Task: estimate the PBEsol result for the wurtzite silver(I) bromide (11-20) surface (P63mc) (4.4-Å-thick slab).
Answer: conduction band minimum below the vacuum level 3.76 eV
Measurements on AgBr (Fm-3m) find an electron affinity of 3.5 eV.

Q: What does PBE give for L10 PdAu (P4/mmm)?
A: The average Fermi velocity is 5.098 10⁵ m/s.

Q: What does r2SCAN+D3(BJ)-ATM give for the F_{Cl} defect in monoclinic KO3Cl (P21/m) (1-in-8 replacement)?
A: The energy of substitution is 3.65 eV.

Q: What does PBEsol give for the rock-salt scandium monosulfide (110) surface (Fm-3m) (10.9-Å-thick slab)?
A: The electron work function is 3.04 eV.

Q: What does PBEsol give for 2H-cesium nickel trifluoride?
A: The a-axis lattice constant is 6.159 Å and the lattice constant c is 5.202 Å.
Measurements on CsNiF3 (P63/mmc) find a = 6.236, c = 5.225 Å (2L perovskite, BaNiO3 type).

Q: What does PET-OMAD-S (machine-learned potential) give for the In3PAs2 (100) surface (Imm2) (4.3-Å-thick slab)?
A: The surface energy σ is 0.50 J m-2.

Q: What does PW91 give for Hf3Zr3N4 (Cm)?
A: The formation energy per atom is -1.56 eV/atom.

Task: estimate the PBEsol result for In4GaP4As (Cm).
Answer: formation energy per atom -0.23 eV/atom

Q: What does r2SCAN+rVV10 give for the Hf2ZrCN2 (10-10) surface (P-3m1) (5.6-Å-thick slab)?
A: The electron work function is 3.99 eV.

Task: estimate the PBE result for the neutral H_{i} defect in wurtzite boron nitride (36-site supercell).
Answer: net μ_spin per cell 1 Bohr magnetons and maximum local spin moment 0.342 Bohr magnetons

Task: estimate the PBE+D3(BJ) result for ZrSnS2Se2 (Pm).
Answer: a-axis lattice constant 5.927 Å, unit cell dimension b 3.692 Å, lattice constant c 6.556 Å, ρ_calc 5.001 g cm⁻³, mean nearest-neighbour (NN) spacing 2.581 Å and angle between the a and c axes of the conventional cell 91.47 deg

Task: estimate the PET-OMat-S (machine-learned potential) result for a neutral Sc-on-Ge antisite in ScAuGe (P63mc) (36-atom cell, from the pure elements).
Answer: formation enthalpy 1.75 eV